First-principles data

crystal & symmetry & system & observed & theory & remark & surface energy [J/m2] \\
\hline
hexagonal Gd2O3 & P-3m1 & (0001) surface, 17.5 Å film & - & PBEsol & - & 0.9 \\
Ba$_2$SrSi$_6$ (11$\bar{2}$0) & P$\bar{3}$m1, no. 164 & 6.0 Å thick layer & - & PET-OMat-S (machine-learned potential) & - & 0.5 \\
ZnTe (zinc telluride) & F$\bar{4}$3m, no. 216 & (110)-oriented surface, 8.7 Å thick layer & surface energy = 0.56 J/m² ((110) face, fracture energy, fracture experiments) & PBEsol & doubtful: it includes the strain energy of another functional's geometry & 0.4 \\
Hf$_4$CN (010) & Cmmm, no. 65 & 3.8 Å thick layer & - & r²SCAN+rVV10 & doubtful: it includes the strain energy of another functional's geometry & 2.5 \\
ScCoTe & F-43m & (110) surface, 6.4 Å film & - & PET-OMat-S (machine-learned potential) & - & 1.1 \\
WC-type MoN & P-6m2 & (11-20) surface, 5.7 Å film & - & PBEsol & - & 2.2 \\
BaAg$_2$As$_2$ (100) & I4/mmm, no. 139 & 4.5 Å thick layer & - & PBEsol & - & 0.7 \\
Si$_2$CGe (11$\bar{2}$0) & P3m1, no. 156 & 6.9 Å thick layer & - & r2SCAN & - & 0.4 \\